compound & symmetry & system & functional & remark & result & observed \\
\hline
As2SiTeO8 & Pm & - & rev-vdW-DF2 & - & energy of formation -1.5 eV per atom & - \\
SnGe$_{2}$Si$_{2}$ & No. 8 & - & SevenNet-0 (machine-learned potential) & - & lowest optical phonon at the zone centre (negative if imaginary) 56.21 cm⁻¹ & - \\
ScSn$_{2}$NbO$_{6}$ & No. 123 & - & r²SCAN & - & volume 13 Å³ per atom & - \\
MgTiO$_{3}$ & No. 148 & fixed MgSnO$_{3}$ cell & GW (G0W0 from PBEsol) & - & calculated band gap 5.5 eV & unstrained MgTiO3 (geikielite, R-3): band gap = 3.7 eV \\
PtGeSeTe & P4/mmm & - & r²SCAN+SOC & - & mean Fermi velocity 9.750 10⁵ m/s & - \\
InSc$_{2}$N$_{3}$ & No. 71 & fixed YSc$_{2}$N$_{3}$ cell & PBE & without LO-TO splitting & top optical phonon 500 cm⁻¹ & - \\
BaSrZr$_{2}$O$_{6}$ & No. 160 & - & HSE03 & - & calculated smallest direct gap 4.696 eV & - \\
Y$_{2}$TaNbO$_{8}$ & No. 30 & - & PBEsol & - & energy of formation -3.1 eV per atom & - \\